formula	space group	case	method	remark	result
NaHf<sub>2</sub>VF<sub>11</sub>	No. 12	O<sub>F</sub> (site 1 of 5), 1 out of 22	r²SCAN+D3(BJ)	-	total spin magnetic moment of the cell 5 Bohr magnetons; max. atomic spin moment m<sub>s</sub> 2.050 Bohr magnetons
NbAu<sub>2</sub>	No. 63	Li<sub>Au</sub>, 1 out of 24	HSE	-	energy of substitution 0.28 eV
SrMnCr₂O₈	P3̄	substitutional Mo impurity at the Cr site (MoCr), 1/6 substitution	r²SCAN-L	not the ground state; doubtful: it includes the strain energy of another functional's geometry	energy of substitution -1.21 eV
CdHg<sub>5</sub>O<sub>6</sub>	No. 2	-	r²SCAN+D3(BJ)	-	theoretical E<sub>gap</sub> 0.99 eV
InSb<sub>3</sub>S<sub>2</sub>Te<sub>4</sub>	No. 1	-	r²SCAN+D3(BJ)	-	average electron effective mass 0.35 m0
Mg2C3	C2/m	(010) surface, 7.0 Å film	N12	-	specific surface energy 0.69 J m-2
Ti<sub>3</sub>Ir<sub>2</sub>NiInAl<sub>2</sub>	No. 38	Va<sub>Ti</sub> (q = 0) (site 2 of 2), 27 atoms per supercell	HISS	-	N(E) within ~0.4 eV of E<sub>F</sub> 0.426 states/eV per atom
MgCd<sub>2</sub>SeTe<sub>2</sub>	No. 44	-	HSE	-	theoretical maximum gap around the Fermi energy 1.808 eV; theoretical E<sub>gap</sub> (HOMO-LUMO) 1.808 eV
SrCaMnSe<sub>3</sub>	No. 63	Fe<sub>Mn</sub>, 1 out of 6	r²SCAN+rVV10	not the ground state	energy of substitution 1.32 eV
Au<sub>5</sub>Al	No. 189	Va<sub>Al</sub> (q = 0), 36 atoms per supercell	HSE	-	N(E) within ~0.4 eV of E<sub>F</sub> 0.261 states/eV per atom
Cu3Au-type NbIr<sub>3</sub>	-	(311) face, thickness t = 7.0 Å	HSE	doubtful: it includes the strain energy of another functional's geometry	specific surface energy 3.68 J m-2
CrFe2GaC	P4/mmm	neutral Fe-on-Cr antisite, 30-atom cell, from the pure elements	HSE	doubtful: it includes the strain energy of another functional's geometry	formation energy E<sub>f</sub> 0.22 eV
SrGe<sub>2</sub>I<sub>6</sub>	No. 12	-	LDA	doubtful: it includes the strain energy of another functional's geometry	ΔE<sub>f</sub> -1.12 eV atom⁻¹
CaZn	No. 166	Li<sub>Zn</sub>, 1 out of 14	HSE03	-	N(E) within ~0.4 eV of E<sub>F</sub> 0.677 states/eV per atom
TiTaO<sub>4</sub>	No. 14	-	GGA-PBEsol	-	mean atomic volume 11.1 A^3/atom
MgZr<sub>6</sub>Sn	No. 187	Sc<sub>Zr</sub> (site 1 of 2), 1 out of 18	HSE	-	N(E) within ~0.4 eV of E<sub>F</sub> 0.656 states/eV per atom